Computed values

Compound & Symmetry & System & Theory & Remark & Result \\
\hline
B2 CuPd & - & - & r²SCAN & - & average v$_{F}$ 4.236 10⁵ m/s \\
γ-TiH & P4$_{2}$/mmc & -1.2% equibiaxial strain in (001) & PBEsol & - & average v$_{F}$ 2.497 10⁵ m/s; total energy per atom referenced to zero strain 1.863 meV/atom; average of the two in-plane principal stresses (tension taken as positive) -2.479 GPa \\
orthorhombic Se & Pbam & - & PBE+D4 & doubtful & average v$_{F}$ 11.16 10⁵ m/s \\
NiAs-type PtPb & - & - & PBE & doubtful & average v$_{F}$ 7.798 10⁵ m/s \\
δ-TaN & - & - & r²SCAN & - & average v$_{F}$ 10.48 10⁵ m/s \\
rhombohedral In$_{2}$NSb & R3m & +0.75% uniaxial deformation along [11$\bar{2}$0] & r²SCAN & doubtful & average v$_{F}$ 4.904 10⁵ m/s \\
tetragonal AuTlTe$_{2}$ & I$\bar{4}$m2 & constrained to the AgTlTe$_{2}$ lattice & r²SCAN+rVV10 & - & average v$_{F}$ 7.221 10⁵ m/s \\
ZrSSe & R3m & - & LDA & - & average v$_{F}$ 1.912 10⁵ m/s \\
cubic AuSb$_{2}$ & Fm$\bar{3}$m & - & PBEsol & doubtful & average v$_{F}$ 11.19 10⁵ m/s \\
CuS & P42/mmc & at 20 GPa & LDA & - & average v$_{F}$ 6.969 10⁵ m/s \\
PtCoOSe & R3m & - & PBE & - & average v$_{F}$ 3.144 10⁵ m/s \\
PbSn & R-3m & started as CuPt type & r²SCAN+rVV10 & doubtful & average v$_{F}$ 13.79 10⁵ m/s \\
trigonal ordered VGe$_{0.5}$Sn$_{0.5}$ & P3m1 & - & PBE & - & average v$_{F}$ 2.934 10⁵ m/s; single-crystal elastic constant C11 86.54 GPa; single-crystal elastic constant C12 96.50 GPa; single-crystal elastic constant C13 69.70 GPa; single-crystal elastic constant C33 252.1 GPa; single-crystal elastic constant C44 42.34 GPa \\
SiSbBr & P3m1 & on the lattice of SiSbI & rev-vdW-DF2 & - & average v$_{F}$ 3.442 10⁵ m/s \\
tetragonal AuSbS$_{2}$ & P4mm & - & LDA & - & average v$_{F}$ 9.598 10⁵ m/s \\
hexagonal RuSi & P6$_{3}$/mmc & pressurized to 4.5 GPa & PBE & doubtful & average v$_{F}$ 2.346 10⁵ m/s \\
cubic AgSn$_{3}$ & Pm$\bar{3}$m & shear strain of +4.5% between the [001] and [110] directions & PBEsol & - & average v$_{F}$ 7.993 10⁵ m/s \\
hexagonal MgSi$_{3}$ & P$\bar{6}$m2 & - & LDA & doubtful & average v$_{F}$ 11.11 10⁵ m/s \\
cubic BiSb & Fm$\bar{3}$m & - & PBEsol & - & average v$_{F}$ 6.980 10⁵ m/s \\
hexagonal Si & P6$_{3}$/mmc & - & LAK & doubtful & average v$_{F}$ 15.69 10⁵ m/s \\
L10 NiCu & - & - & r²SCAN & - & average v$_{F}$ 3.113 10⁵ m/s \\
alpha-NiS & - & +2.4% equibiaxial strain in (11$\bar{2}$0) & r²SCAN & doubtful & average v$_{F}$ 3.434 10⁵ m/s \\
orthorhombic IrRhAl & Pmmm & - & PBEsol & - & average v$_{F}$ 4.006 10⁵ m/s \\
dhcp Ag & - & initial symmetry P63/mmc & LDA & doubtful & average v$_{F}$ 13.64 10⁵ m/s \\
HfZrN2 & P-6m2 & - & MS2 & doubtful & average v$_{F}$ 4.818 10⁵ m/s \\
AuSbSn2 & P-3m1 & - & vdW-DF-cx & doubtful & average v$_{F}$ 10.04 10⁵ m/s \\
LaSn3 & Pm-3m & on the lattice of LaPb3 & LDA & doubtful & average v$_{F}$ 5.135 10⁵ m/s \\
cubic ordered Mg$_{0.5}$Cd$_{0.5}$ & Pm$\bar{3}$m & - & PBEsol & doubtful & average v$_{F}$ 12.45 10⁵ m/s \\
hexagonal CuIr & P$\bar{6}$m2 & - & PBE & - & average v$_{F}$ 2.920 10⁵ m/s; free-carrier plasma energy averaged over all directions 6.090 eV; ħω_p,ab 6.868 eV; ⟨ρλ⟩ (orientational average) 6.599 10⁻¹⁶ Ω m²; bulk resistivity × MFP, basal plane 5.876 10⁻¹⁶ Ω m²; out-of-plane (c-axis) ρλ product 8.753 10⁻¹⁶ Ω m² \\
hexagonal NiAg & P$\bar{6}$m2 & - & PBEsol & - & average v$_{F}$ 3.040 10⁵ m/s; highest spin magnetic moment among all atomic sites 0.286 μB \\
CuZr & Pm-3m & +2% biaxial strain in the (111) plane, other dimensions held & PBEsol & - & average v$_{F}$ 2.825 10⁵ m/s; total energy per atom referenced to zero strain 10.97 meV/atom; average of the two in-plane principal stresses (tension taken as positive) 5.342 GPa \\
cubic Ni$_{3}$Al & Fm$\bar{3}$m & - & LAK & - & average v$_{F}$ 3.014 10⁵ m/s \\